compound, symmetry, system, method, remark, estimated relative weight of Ni states in the Fermi-level PDOS [%], estimated relative weight of Si states in the Fermi-level PDOS [%], estimated relative weight of Mo states in the Fermi-level PDOS [%]
NiSi, Pnma, "randomly placed Mo atoms on Ni sites, 3.1 per 100 lattice sites, or 6% of the Ni sites", r²SCAN on PBEsol geometries, "a cell changed shape, which a film might not allow", 72, 17, 11